DFT results

Rb2PbZnCl6 in R-3; r2SCAN shifted to the HSE06 gap with spin–orbit coupling; refractive index extrapolated to infinite wavelength: 1.87; electronic dielectric constant: 3.49; refractive index at 589 nm: 1.93; static electronic birefringence: 0.027; Δn(589 nm): 0.031; reciprocal dispersive power: 19
SrBeF4 (strontium tetrafluoroberyllate) in P2_1/c, no. 14; r2SCAN shifted to the HSE06 gap; refractive index extrapolated to infinite wavelength: 1.43; electronic dielectric constant: 2.05; refractive index at 589 nm: 1.44; static electronic birefringence: 0.008; Δn(589 nm): 0.008; reciprocal dispersive power: 130